DFT results

## Si(110) surface with each topmost Si atom bonded to one H atom, etch step (*Si)(*SiH)2Si• + BCl3(g) → (*Si)(*SiH)2SiCl + BCl2(g) (the dangling bond taking Cl from BCl3), cell area 1.25 nm²
r2SCAN+rVV10 results
Si-Cl distance at the transition state (a bond that the reaction forms): 2.18 Å
scissile Cl–B bond length in the transition structure: 2.20 Å